Simulation summary

At the r2SCAN level, Rb2Sn2O3 (space group #166) shows a high-frequency relative permittivity of 4.44, an ionic dielectric constant ε_ion of 4.57, a refractive index (RI) of 2.11, a birefringence of 0.163, a below-gap reflectance of 0.127 and a high-frequency polarizability α∞ of 20.8 Å³ per formula unit.